1. anatase TiO2 co-doped with 1 Nd and 1 Ta on Ti sites per 16 formula units, lowest arrangement found, stress-free, space group P1, the ideal anatase cell's axes a ≤ b: PBEsol (remark: not checked against measurements) a-axis length 3.778 angstrom, cell parameter along the b axis 3.803 angstrom, lattice parameter c 9.936 angstrom, V per formula unit 35.69 Å3, maximum angular distortion of the unit cell from 90° 0.6 deg
2. diamond-cubic germanium, C at an interstitial site (C(i)), at the measured lattice, charge +1, spin 1/2, about C2v symmetry, nucleus: Ge with 4 Ge at 2.43 to 2.45 Å, 5.54 Å from the atom with the most spin, mean of 4 alike: HSE06 (remark: the isotropic part lacks core polarization) germanium-73 hyperfine tensor eigenvalue closest to zero -2.46 MHz, principal HFCC A(⁷³Ge), intermediate in magnitude -2.56 MHz, germanium-73 hyperfine interaction along the principal axis of strongest coupling -4.34 MHz
3. zincite (zinc(II) oxide), Te substitutional on O (Te(O)), in its lowest form at each charge: r2SCAN (remark: not checked against measurements) lowest principal value of the defect elastic dipole, q = +1, Fermi energy at the valence-band maximum (expansion positive) 19.3 eV, P2 (principal elastic dipole components ordered P1 ≤ P2 ≤ P3, positive = expansive), q = +1, EF = E_VBM 21.1 eV, largest principal value of the elastic dipole tensor in charge state +1 with the Fermi level at the VBM (positive for lattice expansion) 22.3 eV
4. hafnium orthosilicate (space group I41/amd, tetragonal), P-N pair (P(Si)–N(O)), charge +1, spin 1/2, about Cs symmetry, nucleus: Hf with 7 O at 2.11 to 2.42 Å and 1 N at 2.32 Å, 2.32 Å from the atom with the most spin: DD-PBE0 on HSE06 geometries (remark: the isotropic part lacks core polarization) A_iso(¹⁷⁷Hf) -14.9 MHz, ¹⁷⁷Hf anisotropic hyperfine parameter b (A∥ = a + 2b) -0.60 MHz
5. H interstitial close to the Si(110)/SiO2 interface, 1.3 Å into the amorphous SiO2 from interface 1, bonded to 2 Si at charge +1, bonded to 1 Si at charge -1: TASK (remark: one site in one model; a metastable level in HSE06; its rebonding leaves an atom further out short of a bond; the same calculation in HSE06 missed its lab check) thermodynamic transition level ε(0/-1) relative to the Si valence band maximum 0.44 eV
6. Rh in place of one Ru atom 0.8 Å below the stepped Ru(10-15) surface: rev-vdW-DF2 h_Rh above the clean-surface top atomic plane -0.70 angstrom, Rh offset from the lattice site 0.06 angstrom, Rh–Ru nearest-neighbour distance 2.63 angstrom, Bader charge on Rh -0.21 e, largest atomic displacement in the host lattice 0.02 angstrom
7. cubic SrTiO3 (Pm-3m) with Ta at 6.25% of the Ti positions and a dopant density of 1.0 × 10²¹ /cm³, periodic array of neutral dopants, at the undoped r2SCAN lattice, no spin-orbit coupling: TASK on r2SCAN geometries (remark: the same calculation in HSE06 missed its lab check; forms that distort the whole host were lower) computed change in Eg with doping (host-like valence edge to host-like conduction edge) 0.147 eV
8. W(C6H6)2/CH3CH(CH3)OH process for W, W(C6H6)2(g) + 18 CH3CH(CH3)OH(g) → W(s) + 18 CH3C(CH3)O(g) + 12 CH4(g): CCSD(T) with measured sublimation enthalpies enthalpy of reaction at 298 K -2.31 eV
9. elementary step Si3H8* → SiH3SiHSiH3* + H* on the Ni/Si-terminated NiSi(111) surface precovered by 1.9 acac nm⁻², 1.54 nm² cell, acac: acetylacetonate: rev-vdW-DF2 (remark: this method missed its lab check on clean surfaces' barriers) reverse reaction barrier with respect to separately adsorbed products 1.18 eV
10. pristine Si(001)(2×1), band of the As-H stretch of AsH2 bonded to Si (the higher in wavenumber of 2 such; one mode per cell) at the reacting site after the step AsH3(g) → AsH2* + H* (at the two atoms of one dimer (bare Si and bare C)), 2.4 nm² cell: PBEsol (remark: the product may have lower forms) harm. freq. 2108 cm^-1
11. freestanding (001)-oriented antipolar Pbca Hf0.5Zr0.5O2 thin film with a thickness of 6 cation layers, indexed on a 10.0 × 5.2 × 5.1 Å cell, Hf and Zr in alternate planes, bare: r2SCAN+rVV10 (remark: not checked against measurements; it may have no barrier to the lower form; only metastable) surface energy (mean of both faces) 2.13 J/m2, relative energy ΔE referenced to monoclinic P21/c bulk 604.0 meV per cation, ΔE above the lowest-energy configuration found for the same film 57 meV per cation, absolute value of the vacuum-level discontinuity across the film 0.00 eV
12. amorphous InGaZnO4 capped with amorphous HfO2, O atom (bonded to 3 Hf at 2.00 to 2.28 Å; 2.4 Å from the defect's centre; 4.5 Å into the amorphous HfO2 from the interface) at an O vacancy (charge +2; 3.7 Å into the amorphous HfO2 from the interface) in a stack: HSE06 ΔSCF (remark: atoms' shifts narrowly missed their lab check; one small model of the interface; includes a wider rearrangement of the stack) O 1s core-level shift (CLS) referenced to the same atom in the defect-free cell 0.71 eV
13. In-Ga-Zn oxide (amorphous, 2:1:2 metal atomic ratio), O atom (bonded to 1 In, 1 Ga and 1 Zn; 2.98 Å from the defect) at an O vacancy holding two H (charge +2; as one H on metal and a hydroxyl; the missing O was bonded to 3 In and 1 Zn; nearest metals Zn at 1.9 Å, In at 2.1 Å, In at 2.2 Å, Ga at 3.7 Å and In at 3.8 Å): LAK on r2SCAN geometries (remark: such values missed their lab check; a learned potential made the glass) electric quadrupole coupling constant C_Q of the O-17 nucleus 4.02 MHz
14. pre-reaction complex of the gas-phase protolysis HfCl4 + (CH3)2NNH2 → Hf(CH3N(CH3)NH)Cl3 + HCl, singlet: ωB97M-V//ωB97X-D3(BJ) (remark: not checked against measurements) enthalpy relative to the separated reactants at 298 K -110.6 kJ mol⁻¹
15. H interstitial close to the Ge(001)/HfO2 interface, 0.4 Å into the Ge from interface 2, the lower (001) face of Ge against HfO2, bonded to 1 O at charge +1, bonded to 1 O at charge -1: HISS (remark: one site in one model; one charge is only metastable; includes a wider rearrangement of the stack; the H stays a proton, with its electrons on the stack's own atoms; its depth differs with its charge; the same calculation in HSE06 missed its lab check) thermodynamic transition level ε(+1/-1) relative to the Ge valence band maximum 1.27 eV
16. indium gallium zinc oxide (space group P2/m, monoclinic), vacancy-Zn pair (V(Ga)–Zn(Ga)), with its cations ordered, net spin 0 μB at charge -2 and 1 μB at charge -3, in a metastable form at charge -2: r2SCAN (remark: one charge is never the lowest (negative U); may be a broken-symmetry spin state; the pair isn't bound at some charges; from an extrapolated curve; such barriers missed their lab check, and real ones can be far lower) height of the crossing point above the initial-state minimum in the configuration coordinate diagram, hole capture at q = -3 0.17 eV
17. reaction H2O2* → 2 OH* on Ir(111) precovered with 1.9 (MeCp) per nm², 1.61 nm² cell: harmonic transition-state theory on rev-vdW-DF2 (remark: this method missed its lab check on clean surfaces' barriers; no saddle was found on the path) log₁₀ of the forward rate constant kf (s⁻¹) at 200 °C 13.0, log₁₀ of the forward rate constant kf (s⁻¹) at 300 °C 13.1, log₁₀ of the forward rate constant kf (s⁻¹) at 400 °C 13.1, log10 of the reverse reaction rate per site in s⁻¹ at unit coverages and 300 °C -8.9
18. homogeneous gas-phase protolytic reaction between Ga(CH3)2F and HF producing Ga(CH3)F2 and CH4: transition-state theory with Eckart tunneling on CCSD(T)//ωB97X-D3(BJ) (remark: the same calculation in ωB97M-V missed its lab check on rates; its basis overbinds saddles with such heavy atoms, so the barrier is probably too low) base-10 logarithm of the limiting high-pressure rate constant k∞ in cm³ molecule⁻¹ s⁻¹ at 100 °C -18.3, base-10 logarithm of the limiting high-pressure rate constant k∞ in cm³ molecule⁻¹ s⁻¹ at 200 °C -17.2, base-10 logarithm of the limiting high-pressure rate constant k∞ in cm³ molecule⁻¹ s⁻¹ at 300 °C -16.4, base-10 logarithm of the limiting high-pressure rate constant k∞ in cm³ molecule⁻¹ s⁻¹ at 400 °C -15.9
19. baddeleyite (zirconium oxide), Nb-C pair (Nb(Zr)–C(O)), charge 0, spin 1/2, on the O site with 4 Zr at a mean 2.21 Å, about C1 symmetry, nucleus: O with 3 Zr at 2.14 to 2.27 Å and 1 Nb at 2.33 Å, 2.63 Å from the atom with the most spin: HSE06 (remark: this charge is never the stable one) principal component of A(¹⁷O) with the smallest absolute value -10.9 MHz, ¹⁷O A-tensor eigenvalue of intermediate magnitude -11.1 MHz, largest-magnitude principal value of the ¹⁷O hyperfine tensor -25.1 MHz, core spin-polarisation contribution to A_iso(¹⁷O) 3.51 MHz
20. α-cristobalite SiO2(101) with a single-silanol density of 4.9 nm⁻², band of the bend of OH bonded to Hf (mixed with the motion of the slab's own bonds; torsion of OH bonded to Si; one mode per cell) at the reacting site before the step Hf-O-H* + ZnEt2 → Hf-O-ZnEt* + C2H6 (earlier: HfCl4 binds at O-H and loses Cl as HCl, then H2O replaces the grafted group's Cl with OH, releasing HCl (three times)), 1.6 nm² cell: r2SCAN+rVV10 (remark: such values missed their lab check in r2SCAN+rVV10; less sure, as it couples to atoms that were held) harm. freq. 652 cm^-1
21. In-Ga-Zn oxide (amorphous, 4:2:3 metal atomic ratio), In atom (bonded to 5 O; to 6 O without the defect; 2.52 Å from the defect) at an O vacancy holding two H (charge 0; as two H on metals; the missing O was bonded to 1 In, 1 Ga and 2 Zn; nearest metals Ga at 1.6 Å, Zn at 1.9 Å, In at 2.5 Å, Zn at 2.7 Å and Zn at 3.4 Å): HSE06 on r2SCAN geometries (remark: such values missed their lab check, which had only other elements; a learned potential made the glass; the sign means little, as η is near 1) QCC C_Q for In-115 -269 MHz
22. copper dialuminide (space group I4/mcm, tetragonal), random distribution of Mg on the Al sublattice, 6.2 per 100 lattice sites, or 9% of the Al sites, atoms at rest, averaged over directions: LDA + Kubo-Greenwood on PBEsol geometries residual electrical resistivity 11.0 μΩ·cm, ρ_res/c (c = defect concentration) 1.8 μΩ cm per % of sites
23. V_O in a-Sn-Zn-O (Sn:Zn = 1:1): HSE06 (remark: a learned potential made the glass; not checked against measurements) site-to-site spread (SD) of the lowest single-jump vacancy barrier, q = +2 0.28 eV
24. isolated-molecule (gas-phase) reaction Al(N(CH3)2)3 + N2H4 → Al(N(CH3)2)2(NH2NH) + HN(CH3)2: ωB97X-D3(BJ) R_Al–N (reacting bond in reactant 1) 1.78 angstrom, Mayer bond order (MBO) of the reactive Al–N bond in the first reactant 1.11, Hirshfeld charge of Al in the first reactant 0.58 e, internuclear distance of the reacting H–N bond in the second reactant 1.02 angstrom, second-reactant Mayer bond order for the H–N bond that undergoes reaction 0.99
25. paratellurite (tellurium(IV) oxide), Rh substitutional on Te (Rh(Te)), with the pure elements as reservoirs: rev-vdW-DF2 with HSE06 band edges (remark: not checked against measurements) midgap formation energy 2.42 eV, energetically most favorable charge state, Fermi level halfway between VBM and CBM -1 e
26. In-Ga-Zn oxide (amorphous, 1:3:6 metal atomic ratio), In atom (bonded to 5 O and 1 H; to 5 O without the defect; 2.23 Å from the defect) at interstitial H (charge -1; as H on metal; nearest metals Zn at 1.6 Å, In at 2.2 Å, Zn at 2.6 Å, Ga at 2.7 Å and Ga at 3.1 Å): r2SCAN (remark: not checked against measurements; a learned potential made the glass; usually not the lowest form at this charge; includes a lasting rearrangement of the glass; without the cell's charged background, about 0.2 eV higher per unit of positive charge; with the core hole its sign may differ) initial-state In 1s core-level binding energy shift relative to the In average in the defect-free film 0.06 eV, initial-state chemical shift of the In 1s XPS binding energy from the same atom's defect-free value 0.10 eV
27. bare (001) surface of monoclinic HfO2, surface Hf atom (bonded to 4 O, and to O of the adsorbate; 0.7 Å below the adsorbate-free surface's top heavy atom) beside intact adsorbed AlMe2(OiPr), coverage 0.95 per nm²: HSE06 ΔSCF on r2SCAN+rVV10 geometries (remark: its lab check passed, but had no case like this; the surface is metastable, as it has a lower form; its calibration, in a metal, may not carry over; at best metastable, as a reacted form is lower; a bond of the surface opens; less sure for a transition metal in a compound) Hf 4f7/2 binding energy (referenced to the vacuum level of the adsorbate-free surface, calibrated to one measured line) 22.13 eV
28. amorphous In-Zn oxide (In:Zn = 2:1), In atom (bonded to 6 O; 3.33 Å from the defect) at an O vacancy (charge +2; the missing O was bonded to 4 In; nearest metals In at 2.1 Å, In at 2.3 Å, In at 2.5 Å, In at 2.6 Å and In at 3.3 Å): r2SCAN (remark: such values missed their lab check, which had only other elements; a learned potential made the glass) QCC C_Q for In-115 209 MHz, asymmetry parameter η of the electric field gradient tensor 0.31
29. MgZnO2:Ge (space group Pmc2₁) with Ge substituting 6.25% of Mg, [Ge_Mg] = 1.3×10²¹ cm⁻³, ordered alloy, periodic array of neutral dopants, at the undoped r2SCAN lattice, no spin-orbit coupling: TASK on r2SCAN geometries (remark: not checked against measurements) host-core-aligned shift of the conduction band minimum (CBM) with doping 0.332 eV, unfolded spectral weight of the conduction band minimum 80 %, germanium character of the conduction band edge 7.7 %
30. SiO2 on Si0.75Ge0.25(110) pseudomorphic to Si, O atom (bonded to 1 Si at 1.60 Å and 1 P at 1.60 Å with an angle of 148°; bonded to the added P; 3.0 Å into the amorphous SiO2 from the interface) at a Si dangling bond (backed by three O) with P in place of the Si (charge 0; 4.3 Å into the amorphous SiO2 from the interface) in a stack: PBEsol ΔSCF on HSE06 geometries (remark: atoms' shifts narrowly missed their lab check; one small model of the interface) O 1s chemical shift from the average binding energy in the bulk-like region of the amorphous SiO2 in the absence of the defect -0.06 eV, initial-state contribution to the O 1s core-level shift relative to the mean line position inside defect-free amorphous SiO2 0.27 eV, total minus initial-state O 1s BE shift, both measured from the mean line inside the amorphous SiO2 with the defect absent -0.33 eV
31. AlN (10-10) slab with every top Al bonded to one NH2 and every top N to one H, after swapping 4.3 NH2/nm² for Br, reaction NH2(surface) + HBr(g) → Br(surface) + NH3(g), 0.93 nm² cell: r2SCAN+rVV10 (remark: not checked against measurements) average reaction energy from zero to this coverage -0.86 eV, coverage-averaged reaction energy, 2.2 nm⁻² → this coverage -0.78 eV
32. m-HfO2 (space group P21/c) with substitutional Sc at 6.25% of cation sites and H at 3.12% of anion sites, stress-free, one quasi-random Hf30Sc2O62H2 cell: r2SCAN+rVV10 (remark: not checked against measurements) ΔE relative to the polar Pca2_1 phase -49.4 meV per formula unit